{"compound": "Co (0001), bare", "system": "reaction Hf(NMe2)4 → C8H23HfN4* + H* (by C-H scission; Hf(NMe2)4 = tetrakis(dimethylamido)hafnium) at a full inhibitor layer of (dimethylamino)trimethylsilane (bound by SiMe3(NMe2) → SiC5H14N* + ½ H2; 2.0 per nm²), less one molecule per cell,, 1.47 nm² cell", "method": "r2SCAN+rVV10", "remark": "not checked against measurements", "energy of the adsorbed products relative to the separated reactants [eV]": -2.06}
{"compound": "monoclinic hafnium dioxide", "system": "aluminum substitutional on hafnium adjacent to an oxygen vacancy, charge +2, spin 1/2, on the O site with 3 Hf at a mean 2.08 Å, about C1 symmetry, nucleus: O with 3 Hf at 2.06 to 2.15 Å, 2.73 Å from the atom with the most spin", "method": "DFT-HSE06", "isotropic ¹⁷O HFCC [MHz]": -6.69, "anisotropic part b of the ¹⁷O hyperfine interaction (A∥ = a_iso + 2b) [MHz]": -4.04, "oxygen-17 quadrupole coupling constant (QCC) [MHz]": -0.82, "EFG asymmetry (Vxx − Vyy)/Vzz": 0.43, "net spin within the atom's Voronoi cell [electrons]": 0.021, "local s-channel spin population (PAW-sphere projection) [electrons]": 0.001}
{"compound": "atomic Ru adsorbed on Ru(0001) precovered with 9.8 NH per nm²", "system": "1.02 nm² cell", "method": "RPBE//rev-vdW-DF2", "remark": "the same calculation in rev-vdW-DF2 missed its lab check on clean surfaces", "formation energy against Ru(s) [eV]": 2.35, "shift in adsorption energy vs. the clean surface (positive if weaker) [eV]": 1.12}
{"compound": "bare (111)-oriented iridium surface", "system": "W atom (in Cl3OW; bonded to O and 3 Cl, and to 2 Ir of the surface) of reacted WOCl4 (split into Cl3OW (on Ir) and Cl (on Ir)), coverage 0.98 per nm²", "method": "r2SCAN+rVV10", "remark": "other products may be lower", "interatomic distance between bonded W and O atoms [Å]": 1.78, "min. W-Cl bond distance [Å]": 2.29, "distance from W to its farthest bonded Cl neighbor [Å]": 2.48, "shortest adsorbate–surface W–Ir distance [Å]": 2.40, "W-Ir bond length to surface (max) [Å]": 3.03, "perpendicular height above the outermost heavy atom of the adsorbate-free substrate [Å]": 2.2}
{"compound": "gas-phase dissociative ionization e⁻ + ZnCl2(NHMe2) → ZnCl(NHMe2)⁺ + Cl + 2 e⁻", "method": "B2GP-PLYP-D3(BJ)//ωB97X-D3(BJ)", "remark": "not checked against measurements", "thermodynamic threshold (T = 0 K) [eV]": 10.42}
{"compound": "polar orthorhombic HfO2 (space group 29) with cation-site Y at 12.5% and compensating O vacancies on 3.12% of the O sublattice", "system": "stress-free, one quasi-random Hf28Y4O62 cell", "method": "r2SCAN+rVV10", "effective coordination of Y atoms": 6.8, "mean bond length around Y [Å]": 2.285, "effective coordination of Hf atoms": 6.5, "mean bond length around Hf [Å]": 2.124, "effective coordination of O atoms": 3.4, "mean bond length around O [Å]": 2.137}
{"compound": "bare (111)-oriented copper surface", "system": "ordered monolayer of the alcohol C8H18O (R-OH → RO* + ½ H2, R = octyl), 4.55 molecules per nm², 1 per cell", "method": "optB88-vdW on rev-vdW-DF2 geometries", "remark": "this kind of calculation missed its lab check; such changes were mostly too negative; noisy by about 0.05 eV", "coating-induced work function change [eV]": -1.56}
{"compound": "gas-phase reaction CH3N(CH3)CCH → CH3NCCH + CH3", "method": "ωB97M(2)//PBE0-D3(BJ)", "ΔH_rxn at 298 K [kJ/mol]": 289.9}
{"compound": "AlN(0001) surface with 3/4 ML NH2 and 1/4 ML NH3 atop Al, after substitution of Cl for 6.0 NH2 per nm²", "system": "removal of one surface atom as AlCl3(g), 1.00 nm² cell", "method": "rev-vdW-DF2//r2SCAN+rVV10", "remark": "not checked against measurements; a rebuilt layer, which a real surface needn't reach; an upper bound; the polar slab has an unscreened field", "ΔE_removal at the most favorable site found, with any ligands drawn from the surface [eV]": 4.73}
{"compound": "a 6-atom Al cluster on bare tetragonal W2N(001), of the β-Mo2N type", "system": "lowest heaped or upright form", "method": "DFT-PBEsol", "remark": "the surface is metastable, as it has a lower form", "shortest Al-Al bond length in the cluster [Å]": 2.56, "minimum distance to surface N atoms [Å]": 1.98, "sum of the Bader charges of the cluster atoms [e]": 3.58, "net spin magnetization of the cluster by Hirshfeld partitioning [Bohr magnetons]": 0.0, "E_adh, frozen free-cluster reference (positive = bound) [eV]": 15.82}
{"compound": "barium monogermanide (BaGe)", "space_group": "Cmcm, #63", "system": "r2SCAN structure, axes c < a < b", "method": "LAK + Boltzmann transport with a constant mean free path", "remark": "not checked against measurements", "relative resistivity change in a transverse magnetic field (orbital effect, averaged over three axes, B times mean free path of 100 T nm) [%]": 3.8, "relative resistivity change in a transverse magnetic field (orbital effect, averaged over three axes, B times mean free path of 1000 T nm) [%]": 180, "longitudinal orbital magnetoresistance Δρ/ρ at Bℓ = 100 T nm, averaged over three axes [%]": 0.38, "longitudinal orbital magnetoresistance Δρ/ρ at Bℓ = 1000 T nm, averaged over three axes [%]": 5.5}
{"compound": "Cu-doped Σ9 (221)[1-10] symmetric tilt grain boundary of fcc Al", "system": "one solute atom per 0.96 nm²", "method": "RPBE", "remark": "only its sign in r2SCAN was checked against measurements", "effect of solute on work of separation, per solute atom, Rice-Wang (positive = cohesion-enhancing, negative = embrittling), without solute rearrangement to other surface sites [eV]": 0.37}
{"compound": "gas-phase reaction Ba(OtBu)2 → Ba(OtBu) + OtBu", "method": "a collision-limit estimate on ωB97M-V//PBE0-D3(BJ)", "remark": "not checked against measurements", "log10(k∞,max/s⁻¹) at 200 °C": -26.3, "log10(k∞,max/s⁻¹) at 300 °C": -18.5, "log10(k∞,max/s⁻¹) at 400 °C": -13.1}
{"compound": "amorphous Ga2O3 (a-Ga2O3)", "system": "O atom (bonded to 3 Ga at 1.83 to 1.98 Å) (the lower in coupling of 2 such), defect-free, quenched sample 1", "method": "DFT-r2SCAN", "remark": "such values missed their lab check; a learned potential made the glass", "¹⁷O quadrupolar coupling constant C_Q [MHz]": 5.49, "electric-field-gradient (EFG) asymmetry η": 0.24}
{"compound": "a free-standing (-101) film of 8 cation layers cut from monoclinic (P21/c) Hf0.5Zr0.5O2", "system": "Hf and Zr in alternate planes, at +3% biaxial strain, bare", "method": "r2SCAN+rVV10", "remark": "the same calculation in HSE06 missed its lab check; the k-mesh can miss a band edge", "mean bulk-based ionization potential (IP) of the top and bottom surfaces [eV]": 6.54}
{"compound": "SiH3(NMe2) adsorbed on hydroxylated monoclinic ZrO2(-111), with 4.5 bridging OH per nm²", "system": "coverage 0.75 per nm², intact", "method": "r2SCAN+rVV10", "remark": "a bond of the surface opens", "net atoms-in-molecules (Bader) charge on the adsorbate [e]": 0.27, "change in vacuum level on adsorption [eV]": -0.02}
{"compound": "single Cu adatom on a pseudomorphic Cu monolayer on Mo(110)", "method": "transition-state theory on PBEsol with r2SCAN+rVV10's prefactor", "remark": "not checked against measurements; it's partly embedded in the top layer; the added element's arrangement is assumed; the prefactor is assumed, and may be tenfold off; only a scale, as the barrier is under 3 kT", "Γex per path for adatom exchange with a surface atom at 400 °C [s⁻¹]": 4.3e+11}
{"compound": "CH3NH2 adsorbed on Si-terminated HfSi(210) (axes b < c < a)", "method": "r2SCAN+rVV10//rev-vdW-DF2", "remark": "the same calculation in rev-vdW-DF2 missed its lab check on binding energies", "harmonic ΔG_ads at 200 °C, 10 Pa [eV]": -0.37, "harmonic ΔG_ads at 300 °C, 10 Pa [eV]": -0.13, "harmonic ΔG_ads at 400 °C, 10 Pa [eV]": 0.11}
{"compound": "ZrO2 in the tetragonal P42/nmc phase with 18.8% tin substitution on the cation sublattice", "system": "stress-free, one quasi-random Zr26Sn6O64 cell", "method": "DFT-HSE06", "remark": "the same calculation in r2SCAN+rVV10 missed its lab check; the tetragonal cell is distorted, and is tetragonal only on average", "mean static dielectric constant at fixed strain": 60.3, "smallest principal component of the clamped static dielectric tensor": 18.1, "second-largest principal static permittivity at constant strain": 70.9, "maximum principal value of the clamped static dielectric tensor (constant strain)": 91.8}
{"compound": "a-Si2N2O (1.7 NH2 nm⁻², 3.4 OH nm⁻², 3.4 NH nm⁻²)", "system": "etch step (*NH)2(*O)Si(OH) + HF(g) → (*NH)2SiF(OH) + *OH (HF breaking the Si-O back bond, with a neighbouring group of the surface as the proton's relay), at the Si that starts bonded to O at 1.62, O at 1.66, N at 1.70 and N at 1.73 Å, whose 1.66 Å bond breaks, 1.18 nm² cell", "method": "r2SCAN+rVV10", "remark": "one patch of a glass that a learned potential made; one site of one small amorphous model; the saddle covers only a later part of the step; the surface is metastable, as it has a lower form", "out-of-plane dipole change per cell at the transition state (relative to the surface before reaction, positive outwards) [e Å]": -0.05, "Hirshfeld charge of the reacting O in the TS [e]": -0.22, "Hirshfeld charge of the reacting N in the TS [e]": -0.26, "Hirshfeld charge of the reacting Si in the TS [e]": 0.48, "Hirshfeld charge of the reacting F in the TS [e]": -0.27}
{"compound": "a-Al2O3 slab with 7.2 surface OH per nm²", "system": "tricarbonyl(cycloheptatriene)molybdenum adsorbed on a full inhibitor layer of acetylacetone (enol) (bound by Hacac + OH* → C5H7O2* + H2O; 3.6 per nm²), less one molecule per cell,, 1.11 nm² cell, gas at 10 Pa", "method": "transition-state theory on ωB97M-V//r2SCAN+rVV10", "remark": "not checked against measurements; one patch of a glass that a learned potential made; the slab has a lower form; with estimated vibrations", "log10 of the equilibrium fractional coverage by the intact molecule at 250 °C, ignoring reactions": -7.1}
{"compound": "gaseous LaCl3(C2H4)", "system": "name: trichloro(ethylene)lanthanum", "method": "PBE0-D3(BJ)//ωB97X-D3(BJ)", "remark": "not checked against measurements", "vertical ionization energy [eV]": 10.35, "IP_ad [eV]": 9.34, "vertical electron affinity [eV]": 1.02, "AEA [eV]": 1.88, "vertical detachment energy (VDE) of the anion [eV]": 2.76}
{"compound": "gas-phase negative ion formation via e⁻ + C2H5F → CH3CHF⁻ + H", "system": "parent molecule: fluoroethane", "method": "CCSD(T)//ωB97X-D3(BJ)", "remark": "not checked against measurements", "thermodynamic threshold (T = 0 K) [eV]": 4.12}
{"compound": "α-cristobalite SiO2(101) surface with 4.9 single silanol groups per nm²", "system": "C atom (in C2H6InO3; bonded to 3 H and O) of the adsorbed product of the step O-InMe2* + O3 → O-InMe(OOOMe)* (earlier: InMe3 binds at O-H and loses Me as CH4), coverage 0.61 per nm²", "method": "HSE06 ΔSCF on r2SCAN+rVV10 geometries", "remark": "not checked against measurements; the product may have lower forms", "shift in carbon 1s binding energy from that of carbon bonded to 3 H and In in trimethylindium vapour [eV]": 2.75}